First-principles data

* Ni6GaSi [P4/mmm]: LDA N(E) within ~0.2 eV of EF 0.928 states/eV per atom
* Zn3Bi2 [Pn-3m], using the Zn3Sb2 cell parameters: r2SCAN N(E) within ~0.2 eV of EF 0.179 states/eV per atom
* Ni2NBr [P-4m2]: PBEsol N(E) within ~0.2 eV of EF 0.707 states/eV per atom
* AlPt [R-3m]: r2SCAN N(E) within ~0.2 eV of EF 0.257 states/eV per atom, ⟨vF⟩ 10.20 10⁵ m/s
* Pt3Mg3Ga2 [Pmm2]: PBE N(E) within ~0.2 eV of EF 0.413 states/eV per atom
* ZrNi2 [Fd-3m], at 3 GPa: PBEsol N(E) within ~0.2 eV of EF 1.017 states/eV per atom
* Ba2FeNbO6 [Amm2]: rSCAN N(E) within ~0.2 eV of EF 0.140 states/eV per atom, spin polarization near the Fermi level -65.72 %, largest atomic spin magnetic moment 3.977 μB
* Hf4ZrCN4 [Imm2], (001) in-plane biaxial strain of -0.8%: PBEsol N(E) within ~0.2 eV of EF 0.278 states/eV per atom, total energy per atom referenced to zero strain 2.779 meV/atom, average in-plane stress (tensile positive) -4.712 GPa
* BaCaNI [Pmm2]: SCAN N(E) within ~0.2 eV of EF 0.059 states/eV per atom
* Zr2Ti3N5 [R-3m], (0001) in-plane biaxial strain of +1.5%: PBEsol N(E) within ~0.2 eV of EF 0.390 states/eV per atom, total energy per atom referenced to zero strain 6.497 meV/atom, average in-plane stress (tensile positive) 6.841 GPa
* B2 MgAu [Pm-3m]: PW91 N(E) within ~0.2 eV of EF 0.280 states/eV per atom, ⟨vF⟩ 13.48 10⁵ m/s
* MnCdPI [P3m1]: PBE N(E) within ~0.2 eV of EF 0.493 states/eV per atom, ⟨vF⟩ 3.640 10⁵ m/s, spin polarization near the Fermi level -19.14 %, largest atomic spin magnetic moment 3.633 μB
* NbZr2CN2 [Immm]: revPBE N(E) within ~0.2 eV of EF 0.348 states/eV per atom
* Bi2TlAlO6 [P4/mmm]: PBE (remark: doubtful) N(E) within ~0.2 eV of EF 0.097 states/eV per atom
* Fe3Co4Pt [Cmmm], uniaxially strained by +2.4% along [001]: AM05 N(E) within ~0.2 eV of EF 0.702 states/eV per atom, spin polarization near the Fermi level -54.86 %, largest atomic spin magnetic moment 2.754 μB
* Sn2Si3C4Ge [P3m1], (0001) in-plane biaxial strain of -1.5%: PBEsol N(E) within ~0.2 eV of EF 0.149 states/eV per atom
* Nb2TiVSi4 [Pmm2], uniaxially strained by +1.2% along [100]: PBEsol N(E) within ~0.2 eV of EF 0.508 states/eV per atom, total energy per atom referenced to zero strain 0.560 meV/atom, uniaxial stress (+ tensile, − compressive) 0.696 GPa
* Mn6ZnGeC2 [P4/mmm], uniaxially strained by +0.5% along [001]: r2SCAN N(E) within ~0.2 eV of EF 0.576 states/eV per atom, spin polarization near the Fermi level -27.23 %, largest atomic spin magnetic moment 2.498 μB
* NbWTe4 [P-6m2]: rev-vdW-DF2 N(E) within ~0.2 eV of EF 0.573 states/eV per atom
* TiVGe2Si2 [F222], uniaxially strained by +1.6% along [100]: LDA N(E) within ~0.2 eV of EF 0.380 states/eV per atom
* B1 LaSe: r2SCAN N(E) within ~0.2 eV of EF 0.591 states/eV per atom, ⟨vF⟩ 7.043 10⁵ m/s
* NiVN2Br2 [P-6m2], using the FeVN2Br2 cell parameters: rev-vdW-DF2 N(E) within ~0.2 eV of EF 0.845 states/eV per atom, spin polarization near the Fermi level -13.69 %, largest atomic spin magnetic moment 1.186 μB
* AgCuSnBi [P3m1]: PBE N(E) within ~0.2 eV of EF 0.401 states/eV per atom, ⟨vF⟩ 8.193 10⁵ m/s, direction-averaged Drude plasma frequency 6.630 eV, ħω_p,ab 7.224 eV, c-axis unscreened plasma energy 5.244 eV, ρ × λ (directional average) 12.06 10⁻¹⁶ Ω m²
* SrNi2Ge2 [I4/mmm], on the lattice of LaNi2Ge2: vdW-DF-cx N(E) within ~0.2 eV of EF 0.648 states/eV per atom